Mo<sub>2</sub>In<sub>2</sub>C (P6<sub>3</sub>/mmc) by PET-OMAD-S (machine-learned potential) → volume per atom 16.3 Å3/atom